First-principles data

r²SCAN predicts that an In atom (bonded to 5 O; 3.71 Å from the defect) at an O vacancy (charge +2; the missing O was bonded to 1 In and 2 Ga; nearest metals Ga at 2.1 Å, Ga at 2.2 Å, In at 2.3 Å, Ga at 3.2 Å and In at 3.5 Å) in amorphous In-Ga oxide (In:Ga = 2:1) (remark: such values missed their lab check, which had only other elements; a learned potential made the glass) has a quadrupole coupling C_Q of ¹¹⁵In of -181 MHz and a field-gradient asymmetry η of 0.77. ωB97M-V/SMD//B3LYP-D4 gives the transformation of SiH(CH₃)₃ plus H₂O into Si(OH)(CH₃)₃ plus H₂ under aqueous conditions (purely implicit solvation in pure water, undissociated molecules at 1 M) (remark: checked against only a few measurements) a Gibbs energy of reaction at 25 °C of -78.4 kJ/mol and an electronic energy of reaction of -64.7 kJ/mol.